Computed values

Pbcn FeAl3Si2(001) on P63mc InN(11-20) by r²SCAN+rVV10 with HSE06 band edges (remark: this method failed a lab check: a barrier's change between two metals on one substrate) => n-type SBH -0.69 eV, p-type SBH 1.38 eV
film of Cmcm BaPd(010) on R-3m RbLaSe2(10-14) by r²SCAN+rVV10 with HSE06 band edges (remark: this method failed a lab check: a barrier's change between two metals on one substrate) => n-type SBH 0.34 eV, p-type SBH 2.53 eV
monolayer HfSe2 on Ti(0001) by r²SCAN+rVV10 with HSE06 band edges (remark: this method failed a lab check: a barrier's change between two contacts, against spectra) => n-type SBH 0.426 eV, p-type SBH 0.71 eV
LaPd3 on InAlAs2(001) by r²SCAN with HSE06 band edges (remark: this method failed its lab check) => n-type SBH 0.44 eV, p-type SBH 0.92 eV
InGaAs2/amorphous Al0.7La0.3O1.5 interface by r²SCAN with hybrid band edges (remark: a learned potential made the glass; this method failed its lab check) => conduction band offset of the insulator with respect to the semiconductor 3.164 eV, valence band offset of the semiconductor with respect to the insulator 2.801 eV
TiSb2 on AlGaN2(0001) by r²SCAN with HSE06 band edges (remark: this method failed its lab check) => n-type SBH 1.04 eV, p-type SBH 3.14 eV
film of P42/n Zr3Ge(110) on Pnma GdScO3(100) by r²SCAN+rVV10 with HSE06 band edges (remark: this method failed a lab check: a barrier's change between two metals on one substrate; 4f levels left out) => n-type SBH 1.69 eV, p-type SBH 4.59 eV
film of P63/mmc Cr2AlC(0001) on P4/nmm NdSF(001) by r²SCAN+rVV10 with HSE06 band edges (remark: this method failed a lab check: a barrier's change between two metals on one substrate; 4f levels left out) => n-type SBH -0.15 eV, p-type SBH 2.21 eV
TaSi2 on Si(001), with Li segregation by r²SCAN with HSE06 band edges (remark: this method failed its lab check) => n-type SBH 0.41 eV, p-type SBH 0.70 eV
Ir2Si on O-terminated diamond(111) by r²SCAN with HSE06 band edges (remark: this method failed its lab check) => n-type SBH 3.47 eV, p-type SBH 1.82 eV
Ti3SiC2 on ZnSe(001) by r²SCAN with HSE06 band edges (remark: this method failed a lab check: a barrier's change between two contacts on one III–V crystal; this method failed a lab check: a barrier's change between two nitrides or other such compounds on Si or Ge) => n-type SBH 0.92 eV, p-type SBH 1.37 eV
ScSi on AlN(000-1) by r²SCAN with HSE06 band edges (remark: this method failed its lab check) => n-type SBH 2.81 eV, p-type SBH 2.80 eV
Ir(111) on GeO2(100) (rutile structure) by r²SCAN+rVV10 with HSE06 band edges => n-type SBH 0.55 eV
film of Fm-3m PtSn2(111) on Fd-3m C(111) by r²SCAN+rVV10 with HSE06 band edges (remark: this method failed a lab check: a barrier's change between two metals on one substrate) => n-type SBH 4.03 eV, p-type SBH 1.27 eV
4H-SiC/amorphous Al0.9Ta0.1O1.6 interface by r²SCAN with hybrid band edges (remark: a learned potential made the glass; this method failed a lab check: barrier for electrons) => conduction band offset of the insulator with respect to the semiconductor 1.177 eV
Fm-3m ErAs(100) on P63/mmc WS2(0001) by r²SCAN+rVV10 with HSE06 band edges (remark: this method failed a lab check: a barrier's change between two metals on one substrate; 4f levels left out) => n-type SBH 0.25 eV, p-type SBH 1.26 eV
TiS on 3C-SiC(001) by r²SCAN with HSE06 band edges (remark: this method failed its lab check) => n-type SBH 0.07 eV, p-type SBH 2.15 eV
film of P6/mmm LaZn5(0001) on R-3c FeBO3(0001) by r²SCAN+rVV10 with HSE06 band edges (remark: this method failed a lab check: a barrier's change between two metals on one substrate) => n-type SBH 0.99 eV, p-type SBH 2.75 eV
Ti5Ge3 on 4H-SiC(000-1) by r²SCAN with HSE06 band edges (remark: this method failed its lab check) => n-type SBH 1.54 eV, p-type SBH 1.60 eV
B in place of Si at the interface of CoSi(001) on Si(001), 1.35×10¹⁴ per cm² by r2SCAN meta-GGA (remark: an idealized interface; this method failed its lab check) => electron Schottky barrier height 0.65 eV, p-type Schottky barrier height 0.12 eV
AuIn2 on AlGaN2(10-10) by r²SCAN with HSE06 band edges (remark: this method failed its lab check) => n-type SBH 2.19 eV, p-type SBH 2.00 eV
ScCo on GaSb(110) by r²SCAN with HSE06 band edges (remark: this method failed its lab check) => n-type SBH 0.15 eV, p-type SBH 0.39 eV
HfNi2Si2 on Ge(110) by r²SCAN with HSE06 band edges (remark: this method failed its lab check) => n-type SBH 0.59 eV, p-type SBH 0.06 eV
Fd-3m LaRu2(110) on Fdd2 Au2O3(010) by r²SCAN+rVV10 with HSE06 band edges (remark: this method failed a lab check: a barrier's change between two metals on one substrate) => n-type SBH 0.97 eV, p-type SBH 1.53 eV